Calculated properties

formula  space group  system  theory  result
chalcopyrite Ga0.5Al0.5As  -  -  r²SCAN  computed direct band gap 1.80 eV
MgIn4ON4  Cmc21  -  r2SCAN+rVV10  magnetic moment 0.00 μB per atom
B16ThY7  P6/mmm, hexagonal  dilute-limit Th incorporation  r²SCAN  solution energy E_sol of the solute 0.85 eV; dopant solution energy at the solubility limit 0.85 eV; change in supercell volume induced by a single dopant atom 5.7 Å³; binding energy of the impurity-vacancy pair 0.29 eV
C13Ta15  Immm, orthorhombic  -  GGA-PBEsol  formation energy per atom -0.66 eV/atom
FGa8HN8O3Zn3 (010) surface  Pmn2_1, orthorhombic  -  r2SCAN+rVV10  ionisation potential from a semi-local functional 8.04 eV; semilocal EA 6.45 eV
CaK2Mn4NaO16SrY3  P-1, triclinic  -  HSE  computed E_gap 2.71 eV
Au3BaGa4 (201) surface  P4/mmm, tetragonal  -  r²SCAN  E_vac − EF 3.61 eV
CdZnSeS  R3m  (01-18) surface  r²SCAN  surface energy σ 0.34 J/m^2